Relaxed structures from a DFT study of Al(CH3)3 adsorbed on Ru(0001) precovered with 9.8 O per nm²

They can include metastable forms and reference structures, such as a clean host or a free molecule. Learned potentials proposed many of the starting structures, and made any amorphous part.

A slab (AlC3H9O10Ru64), relaxed in rev-vdW-DF2 with the first 32 atoms held:
87
Lattice="10.8425 0 0 -5.4212 9.3898 0 0 0 25" pbc="T T F"
Ru 0 1.565 6
Ru 2.711 1.565 6
Ru 5.421 1.565 6
Ru 8.132 1.565 6
Ru -1.355 3.912 6
Ru 1.355 3.912 6
Ru 4.066 3.912 6
Ru 6.777 3.912 6
Ru -2.711 6.26 6
Ru 0 6.26 6
Ru 2.711 6.26 6
Ru 5.421 6.26 6
Ru -4.066 8.607 6
Ru -1.355 8.607 6
Ru 1.355 8.607 6
Ru 4.066 8.607 6
Ru 1.355 0.783 8.138
Ru 4.066 0.783 8.138
Ru 6.777 0.783 8.138
Ru 9.487 0.783 8.138
Ru 0 3.13 8.138
Ru 2.711 3.13 8.138
Ru 5.421 3.13 8.138
Ru 8.132 3.13 8.138
Ru -1.355 5.477 8.138
Ru 1.355 5.477 8.138
Ru 4.066 5.477 8.138
Ru 6.777 5.477 8.138
Ru -2.711 7.825 8.138
Ru 0 7.825 8.138
Ru 2.711 7.825 8.138
Ru 5.421 7.825 8.138
Ru -0.004 1.558 10.276
Ru 2.731 1.569 10.255
Ru 5.419 1.551 10.257
Ru 8.123 1.572 10.263
Ru -1.382 3.92 10.307
Ru 1.365 3.925 10.264
Ru 4.05 3.918 10.346
Ru 6.787 3.921 10.272
Ru 0.014 6.249 10.257
Ru 2.707 6.241 10.264
Ru 5.425 6.234 10.261
Ru -2.728 6.251 10.263
Ru -4.072 8.613 10.258
Ru -1.36 8.633 10.283
Ru 1.352 8.631 10.276
Ru 4.064 8.618 10.27
Ru 2.684 7.83 12.345
Ru 1.296 0.717 12.399
Ru 4.078 0.726 12.414
Ru 6.774 0.712 12.437
Ru 9.566 0.744 12.406
Ru 2.697 3.135 12.436
Ru 8.185 3.132 12.448
Ru -0.022 3.158 12.359
Ru -1.368 5.485 12.412
Ru 4.06 5.481 12.435
Ru -2.695 7.848 12.35
Ru -0.004 7.878 12.35
Ru 5.419 7.915 12.404
Ru 5.413 3.136 12.453
Ru 1.372 5.465 12.474
Ru 6.782 5.464 12.472
O 2.683 1.502 13.608
O 8.206 1.494 13.625
O 5.402 6.326 13.622
O -2.68 6.36 13.637
O -0.02 6.362 13.61
O 5.407 1.511 13.665
O 1.272 3.839 13.678
O 6.802 3.88 13.688
O 2.732 6.356 13.657
O 0.005 0.002 13.864
H -0.944 2.445 15.661
H 2.859 8.923 15.667
H -2.868 8.999 15.71
Al -0.011 0.02 15.781
H 0.848 2.478 15.826
H -3.738 7.434 15.849
H 3.778 7.384 15.832
C -0.077 1.985 16.161
C 3.71 8.431 16.166
C -3.716 8.481 16.189
H -0.185 2.132 17.247
H 3.527 8.445 17.252
H -3.547 8.49 17.278

A slab (AlC3H9O10Ru64), relaxed in rev-vdW-DF2 with the first 32 atoms held:
87
Lattice="10.8425 0 0 -5.4212 9.3898 0 0 0 25" pbc="T T F"
Ru 0 1.565 6
Ru 2.711 1.565 6
Ru 5.421 1.565 6
Ru 8.132 1.565 6
Ru -1.355 3.912 6
Ru 1.355 3.912 6
Ru 4.066 3.912 6
Ru 6.777 3.912 6
Ru -2.711 6.26 6
Ru 0 6.26 6
Ru 2.711 6.26 6
Ru 5.421 6.26 6
Ru -4.066 8.607 6
Ru -1.355 8.607 6
Ru 1.355 8.607 6
Ru 4.066 8.607 6
Ru 1.355 0.783 8.138
Ru 4.066 0.783 8.138
Ru 6.777 0.783 8.138
Ru 9.487 0.783 8.138
Ru 0 3.13 8.138
Ru 2.711 3.13 8.138
Ru 5.421 3.13 8.138
Ru 8.132 3.13 8.138
Ru -1.355 5.477 8.138
Ru 1.355 5.477 8.138
Ru 4.066 5.477 8.138
Ru 6.777 5.477 8.138
Ru -2.711 7.825 8.138
Ru 0 7.825 8.138
Ru 2.711 7.825 8.138
Ru 5.421 7.825 8.138
Ru 5.417 1.558 10.232
Ru -1.363 3.917 10.239
Ru 1.361 3.915 10.24
Ru -4.085 8.6 10.236
Ru 4.082 8.598 10.237
Ru -0.003 1.567 10.338
Ru 2.714 1.568 10.257
Ru 8.122 1.57 10.259
Ru 4.059 3.917 10.282
Ru 6.782 3.915 10.28
Ru -2.718 6.262 10.29
Ru -0.004 6.275 10.255
Ru 2.713 6.262 10.289
Ru 5.42 6.268 10.296
Ru -1.343 8.608 10.271
Ru 1.341 8.61 10.273
Ru 1.335 0.799 12.418
Ru 9.51 0.794 12.419
Ru 0.001 3.11 12.441
Ru 5.421 3.14 12.353
Ru 2.701 3.155 12.398
Ru 8.14 3.159 12.4
Ru -1.392 5.474 12.403
Ru 1.391 5.472 12.399
Ru 4.057 5.48 12.443
Ru 6.784 5.478 12.44
Ru -2.721 7.811 12.386
Ru 2.729 7.808 12.385
Ru 5.42 7.811 12.399
Ru 4.073 0.814 12.487
Ru 6.768 0.817 12.487
Ru -0.002 7.806 12.466
O 0.002 6.216 13.636
O -4.085 8.573 13.643
O 4.092 8.572 13.65
O 2.671 1.624 13.664
O 8.175 1.626 13.658
O 5.421 1.682 13.701
O -1.396 3.93 13.665
O 1.399 3.929 13.666
O -1.392 8.552 13.669
O 1.399 8.551 13.66
Al 5.419 4.527 14.503
H -2.953 6.541 14.589
H 2.952 6.548 14.591
C 3.67 5.727 14.697
C 7.171 5.722 14.697
H 3.12 4.901 15.175
H 7.719 4.896 15.177
H 4.384 6.174 15.425
H 6.457 6.172 15.424
C 5.414 3.449 16.13
H 4.527 2.798 16.156
H 6.3 2.796 16.162
H 5.412 4.078 17.034

A slab (AlC3H9O10Ru64), relaxed in rev-vdW-DF2 with the first 32 atoms held:
87
Lattice="10.8425 0 0 -5.4212 9.3898 0 0 0 25" pbc="T T F"
Ru 0 1.565 6
Ru 2.711 1.565 6
Ru 5.421 1.565 6
Ru 8.132 1.565 6
Ru -1.355 3.912 6
Ru 1.355 3.912 6
Ru 4.066 3.912 6
Ru 6.777 3.912 6
Ru -2.711 6.26 6
Ru 0 6.26 6
Ru 2.711 6.26 6
Ru 5.421 6.26 6
Ru -4.066 8.607 6
Ru -1.355 8.607 6
Ru 1.355 8.607 6
Ru 4.066 8.607 6
Ru 1.355 0.783 8.138
Ru 4.066 0.783 8.138
Ru 6.777 0.783 8.138
Ru 9.487 0.783 8.138
Ru 0 3.13 8.138
Ru 2.711 3.13 8.138
Ru 5.421 3.13 8.138
Ru 8.132 3.13 8.138
Ru -1.355 5.477 8.138
Ru 1.355 5.477 8.138
Ru 4.066 5.477 8.138
Ru 6.777 5.477 8.138
Ru -2.711 7.825 8.138
Ru 0 7.825 8.138
Ru 2.711 7.825 8.138
Ru 5.421 7.825 8.138
Ru -1.339 8.598 10.244
Ru 1.335 8.599 10.247
Ru -0.002 1.566 10.303
Ru 2.708 1.574 10.258
Ru 5.419 1.559 10.251
Ru 8.13 1.573 10.258
Ru -1.364 3.914 10.254
Ru 1.361 3.908 10.256
Ru 4.065 3.916 10.274
Ru 6.777 3.914 10.27
Ru -2.714 6.261 10.281
Ru -0.006 6.282 10.251
Ru 2.71 6.264 10.281
Ru 5.42 6.266 10.294
Ru -4.083 8.607 10.257
Ru 4.079 8.605 10.258
Ru 5.423 3.102 12.301
Ru 4.092 0.82 12.4
Ru 6.75 0.827 12.401
Ru 2.767 3.16 12.413
Ru 8.076 3.16 12.416
Ru -1.394 5.47 12.39
Ru 1.392 5.47 12.386
Ru 4.048 5.481 12.435
Ru 6.793 5.481 12.437
Ru -2.727 7.809 12.378
Ru -0.007 7.831 12.448
Ru 2.733 7.806 12.377
Ru 5.421 7.776 12.415
Ru 1.357 0.79 12.524
Ru 9.487 0.788 12.529
Ru 0.002 3.127 12.521
O 0.003 6.233 13.618
O -1.376 8.618 13.636
O 1.379 8.616 13.622
O 0 1.57 13.749
O 2.838 1.641 13.68
O 8.008 1.642 13.684
O -1.463 3.968 13.675
O 1.469 3.971 13.675
O -4.065 8.489 13.672
O 4.067 8.485 13.677
Al 5.419 4.525 14.439
H -3.035 6.523 14.611
H 2.992 6.488 14.593
C 3.695 5.662 14.742
C 7.15 5.658 14.741
H 3.122 4.84 15.199
H 7.758 4.848 15.171
H 4.382 6.109 15.496
H 6.454 6.05 15.52
H 4.535 2.441 15.672
H 6.321 2.457 15.687
C 5.422 3.084 15.773
H 5.41 3.539 16.779

A slab (AlC3H9O10Ru64), relaxed in rev-vdW-DF2 with the first 32 atoms held:
87
Lattice="10.8425 0 0 -5.4212 9.3898 0 0 0 25" pbc="T T F"
Ru 0 1.565 6
Ru 2.711 1.565 6
Ru 5.421 1.565 6
Ru 8.132 1.565 6
Ru -1.355 3.912 6
Ru 1.355 3.912 6
Ru 4.066 3.912 6
Ru 6.777 3.912 6
Ru -2.711 6.26 6
Ru 0 6.26 6
Ru 2.711 6.26 6
Ru 5.421 6.26 6
Ru -4.066 8.607 6
Ru -1.355 8.607 6
Ru 1.355 8.607 6
Ru 4.066 8.607 6
Ru 1.355 0.783 8.138
Ru 4.066 0.783 8.138
Ru 6.777 0.783 8.138
Ru 9.487 0.783 8.138
Ru 0 3.13 8.138
Ru 2.711 3.13 8.138
Ru 5.421 3.13 8.138
Ru 8.132 3.13 8.138
Ru -1.355 5.477 8.138
Ru 1.355 5.477 8.138
Ru 4.066 5.477 8.138
Ru 6.777 5.477 8.138
Ru -2.711 7.825 8.138
Ru 0 7.825 8.138
Ru 2.711 7.825 8.138
Ru 5.421 7.825 8.138
Ru 8.12 1.572 10.25
Ru 1.359 3.922 10.247
Ru 2.704 6.252 10.247
Ru -0.007 1.562 10.276
Ru 2.732 1.57 10.262
Ru 5.411 1.556 10.271
Ru -1.372 3.899 10.274
Ru 4.049 3.922 10.346
Ru 6.779 3.926 10.271
Ru 5.427 6.239 10.263
Ru -2.737 6.257 10.263
Ru 0.017 6.25 10.279
Ru -4.053 8.6 10.283
Ru -1.366 8.632 10.263
Ru 1.359 8.629 10.274
Ru 4.065 8.615 10.276
Ru -1.328 5.449 12.346
Ru 0.038 7.815 12.346
Ru 1.285 0.731 12.421
Ru 6.818 0.737 12.427
Ru 9.562 0.739 12.415
Ru 2.698 3.131 12.435
Ru 5.409 3.137 12.445
Ru 8.192 3.117 12.427
Ru -0.024 3.183 12.353
Ru 1.303 5.508 12.42
Ru 4.059 5.488 12.435
Ru -2.676 7.805 12.417
Ru 2.653 7.82 12.353
Ru 5.431 7.912 12.422
Ru 4.065 0.787 12.473
Ru 6.772 5.476 12.473
O 8.228 1.509 13.646
O 2.629 1.553 13.648
O 1.268 3.922 13.647
O -2.605 6.224 13.634
O 2.659 6.33 13.647
O 5.391 6.337 13.648
O -1.271 8.534 13.633
O 5.455 1.557 13.656
O 6.801 3.887 13.656
O 10.836 0.004 13.87
H -0.943 2.47 15.636
H 2.819 8.944 15.643
Al 10.788 0.035 15.791
H 0.848 2.477 15.805
H -3.789 7.44 15.831
H 3.728 7.401 15.809
H -2.908 9.007 15.837
C -0.085 2 16.145
C 3.663 8.445 16.149
C -3.779 8.464 16.235
H -0.194 2.173 17.227
H 3.464 8.451 17.232
H -3.686 8.407 17.331

A slab (AlC3H9O10Ru64), relaxed in rev-vdW-DF2 with the first 32 atoms held:
87
Lattice="10.8425 0 0 -5.4212 9.3898 0 0 0 25" pbc="T T F"
Ru 0 1.565 6
Ru 2.711 1.565 6
Ru 5.421 1.565 6
Ru 8.132 1.565 6
Ru -1.355 3.912 6
Ru 1.355 3.912 6
Ru 4.066 3.912 6
Ru 6.777 3.912 6
Ru -2.711 6.26 6
Ru 0 6.26 6
Ru 2.711 6.26 6
Ru 5.421 6.26 6
Ru -4.066 8.607 6
Ru -1.355 8.607 6
Ru 1.355 8.607 6
Ru 4.066 8.607 6
Ru 1.355 0.783 8.138
Ru 4.066 0.783 8.138
Ru 6.777 0.783 8.138
Ru 9.487 0.783 8.138
Ru 0 3.13 8.138
Ru 2.711 3.13 8.138
Ru 5.421 3.13 8.138
Ru 8.132 3.13 8.138
Ru -1.355 5.477 8.138
Ru 1.355 5.477 8.138
Ru 4.066 5.477 8.138
Ru 6.777 5.477 8.138
Ru -2.711 7.825 8.138
Ru 0 7.825 8.138
Ru 2.711 7.825 8.138
Ru 5.421 7.825 8.138
Ru 0.003 6.253 10.244
Ru -4.055 8.631 10.247
Ru 0.007 1.561 10.274
Ru 2.715 1.564 10.258
Ru 5.422 1.555 10.27
Ru 8.122 1.569 10.281
Ru -1.374 3.917 10.288
Ru 1.359 3.913 10.279
Ru 4.062 3.928 10.313
Ru 6.788 3.933 10.254
Ru 2.717 6.239 10.251
Ru 5.421 6.224 10.268
Ru -2.726 6.256 10.258
Ru -1.354 8.626 10.307
Ru 1.355 8.617 10.258
Ru 4.045 8.622 10.265
Ru 5.416 7.923 12.309
Ru 1.294 0.717 12.413
Ru 9.575 0.742 12.412
Ru 4.046 0.759 12.418
Ru -0.018 3.16 12.37
Ru 2.695 3.171 12.368
Ru 5.414 3.168 12.439
Ru 8.151 3.166 12.422
Ru 1.356 5.407 12.415
Ru -1.324 5.456 12.389
Ru 4.062 5.451 12.44
Ru -2.681 7.845 12.351
Ru 2.694 7.826 12.411
Ru -0.013 7.851 12.433
Ru 6.763 0.756 12.472
Ru 6.767 5.481 12.491
O 2.643 1.613 13.586
O 8.246 1.567 13.604
O -0.001 6.211 13.636
O 2.71 6.188 13.635
O -2.644 6.33 13.61
O 5.35 1.583 13.658
O 6.801 3.91 13.708
O 5.404 6.457 13.74
O 1.359 8.58 13.691
O 5.429 9.266 13.891
C 0.004 3.14 14.507
H 0.939 2.675 14.849
H -0.855 2.555 14.864
H -0.063 4.167 14.89
Al 5.455 7.84 15.179
H -2.857 8.412 15.444
H 2.936 8.31 15.633
C -3.624 7.879 16.027
C 3.757 7.786 16.142
H -3.237 6.869 16.229
H 3.426 6.751 16.317
H -3.721 8.402 16.994
H 3.9 8.262 17.126
